* near-interface Si dangling bond with three O neighbours in SiO2/Si(001) (model 4), distance from interface 1 into the amorphous SiO2: 3.8 Å: r²SCAN (remark: one site in one model; shallow levels aren't counted) stable defect charge state q from VBM to CBM of Si 1 e